| crystal | space group | system | method | remark | result |
|---|---|---|---|---|---|
| NbTiCa2O6 | P4/mmm | - | DFT (PBE) | - | calculated band gap 0.00 eV |
| chalcopyrite-type LiPN2 | - | under biaxial strain of -0.5% in the (001) plane | PET-MAD-S 1.6 (machine-learned potential) | - | energy relative to the unstrained cell 0.222 meV/atom; mean in-plane stress, positive in tension -0.773 GPa |
| LuScO3 | C2/m | - | WC | - | calculated band gap 3.80 eV |
| AlCo2Si2 | P-3m1 | - | MACE-MPA-0 (machine-learned potential) | - | formation energy -0.54 eV/atom |
| TiMg2GeO6 | R3 | - | rigid-ion Morse (force field) | - | shear modulus (Hill average) 89.41 GPa; Young's modulus (Hill average) 230.6 GPa; elastic constant C11 307.1 GPa; elastic constant C12 129.2 GPa; elastic constant C13 102.7 GPa; elastic constant C33 364.3 GPa |
| GaFe3C | Pm-3m | nonmagnetic calculation | WC | doubtful: it includes the strain energy of another functional's geometry | energy relative to the ferromagnetic start 73.07 meV per Fe atom |
| AgHoTe2 | I41/amd | - | MACE-MPA-0 (machine-learned potential) | - | lowest optical phonon at the zone centre (negative if imaginary) -36.62 cm⁻¹ |
| InAuLi4Ge2 | R-3m | - | DFT (PBE) | - | volume 16.3 Å³/atom |